## ThRhAs in F-43m
r2SCAN+SOC results
harmonic average of the effective mass of holes over crystal directions: 0.555 m_e

## C₆H₇N₃O₃ in P2₁/c, No. 14, -0.8% biaxial strain in the (001) plane
DFT (r2SCAN) results
remark: doubtful
harmonic average of the effective mass of holes over crystal directions: 5.522 m_e